Simulation summary

1. Fe3Co5 [R-3m]: mTASK near-Fermi-level density of states (DOS, window half-width ≈ 0.4 eV) 0.536 states/eV per atom, spin polarisation of the electronic states near the Fermi level -59.32 %, max. atomic spin moment ms 3.162 μ_B
2. Fe2Co3Ni4 [C2/m, no. 12], palladium substituting for nickel (next to 5 Co, 2 Fe and 5 Ni), on 1 of 16 sublattice sites: PBEsol unit-cell parameter a 10.60 angstrom, length of lattice vector b 3.462 angstrom, c-axis lattice parameter 5.539 angstrom, mean distance between the dopant and its 12 nearest neighbours 2.521 angstrom, volume change per atom 1.286 %